Simulation summary

With BEEF-vdW on rev-vdW-DF2 geometries, we obtain for an ordered monolayer of the phosphonic acid C6H7O3P (R-PO(OH)2 → RPO3* + H2, R = phenyl) on unmodified TiN (100) surface (remark: this kind of calculation missed its lab check) a packing density with the lowest energy per molecule (out of 3.2, 3.74 and 4.48) of 3.20 molecules/nm².
With r²SCAN on r²SCAN+rVV10 geometries, we obtain for one N2 molecule in a-SiOCN containing 11 at.% H (Si$_{40}$O$_{40}$N$_{18}$C$_{10}$H$_{14}$ cell) (site of lowest insertion energy in one supercell, nearest atom of the unperturbed glass 2.97 Å from its center, tightest contact N–H 2.47 Å) (remark: not checked against measurements; the glass is a bond-switching model; for the intact gas, which may also react with the glass) a solution energy (from the free gas, negative if bound) of -0.07 eV.
With transition-state theory on r²SCAN+rVV10, we obtain for the reaction HfCp(NMe2)3 → C11H22HfN3* + H* (by C-H scission; HfCp(NMe2)3 = (cyclopentadienyl)tris(dimethylamido)hafnium) at a full inhibitor layer of CF3COOH (bound by CF3COOH → C2O2F3* + ½ H2; 6.1 per nm²) on bare (111) face of copper (supercell area 1.48 nm², p$_{gas}$ = 10 Pa) (remark: not checked against measurements; a higher saddle may lie on the way; a surface atom is drawn up, over an unknown barrier; an unconfirmed saddle; the inhibitors move aside, over an unknown barrier; with estimated vibrations) a log10 of the reverse rate constant in s⁻¹ (250 °C) of 6.7 and a log10 of the reaction probability per collision (250 °C) of -24.3.
Calculations on Sb_2 on graphene (most stable isomer lying flat on the surface) with r²SCAN+rVV10 yield a shortest Sb-Sb distance within the cluster of 2.48 Å, a shortest distance to a surface C atom of 3.70 Å, a net Bader charge on the cluster of 0.03 e, a net Hirshfeld spin moment on the cluster of 0.0 μB and an adhesion energy against the free cluster frozen in this shape (positive if bound) of 0.33 eV.